Simulation summary

When the (110) surface of La2AuGe in Fm-3m (5.3 Å film) is calculated with r2SCAN, the mean nearest-neighbour (NN) spacing is 3.081 Å, the distance between the top and bottom atomic planes of the slab is 2.758 Å and the shortest interatomic distance d_min is 3.051 Å.

We ran sX-LDA on a (11-20) slab of rhombohedral Cd4S4SeZn in R3m, rhombohedral (film thickness 8.2 Å) (remark: doubtful: it includes the strain energy of another functional's geometry) and found that its E_surf is 0.51 J/m².

We ran PBEsol on a (100) slab of monoclinic Au-Ag-In compound Au3Ag2In2 in C2/m, monoclinic (film thickness 5.9 Å) and found that its E_surf is 0.79 J/m².

When monoclinic yttrium indium oxide Y4In2O9 in Cm, monoclinic is calculated with PBEsol, the E_f is -2.95 eV per atom.

When substitutional Ga on the Zn site (next to 4 Al, 4 Hf and 4 Zn) in orthorhombic Hf-Zn-Al compound Hf2Zn3Al3 in Pmmm, orthorhombic (substitution level 1/12) is calculated with PBEsol, the ΔE_sub is -0.33 eV.

We ran r2SCAN on SrNiO3 in R-3m and found that its density of states within about 0.4 eV of the Fermi energy is 0.852 states/eV per atom, its DOS spin polarization near E_F is -44.33 % and its largest local magnetic moment (spin contribution) is 0.814 μ_B.

We ran PET-OMat-S (machine-learned potential) on orthorhombic Co-Ni-Ag compound CoNi4Ag3 in Cmmm, orthorhombic and found that its isotropic shear modulus μ (Hill approximation) is 51.02 GPa, its isotropic Young's modulus in the Voigt–Reuss–Hill (VRH) scheme is 136.8 GPa, its maximum zone-centre phonon frequency ω_max of the modelled cell is 242.2 cm^-1, its Poisson's ratio (Voigt–Reuss–Hill average) is 0.340, its polycrystalline longitudinal sound velocity is 4.683 km/s and its aggregate shear-wave velocity V_S is 2.304 km/s.

When Cd9Al2Zn13O24 in P3 (far pair) is calculated with r2SCAN (remark: doubtful: the moment doesn't fit the electron count, so bands are partly filled on this k-mesh), the cell spin magnetic moment is 0.669 μ_B and the largest local magnetic moment (spin contribution) is 0.034 μ_B.